{"formula": "molecular O2 interstitial defect in a-InGaZnO4", "case": "averaged over sites bordering voids, Fermi level at the bottom of the conduction band, O2 gas as reference", "xc": "DD-PBE0", "remark": "a learned potential made the glass; not checked against measurements, and a related check on crystals missed; without dispersion", "formation energy in charge state 0 [eV]": 1.01, "formation energy in charge state -1 [eV]": -0.22, "formation energy in charge state -2 [eV]": -1.03}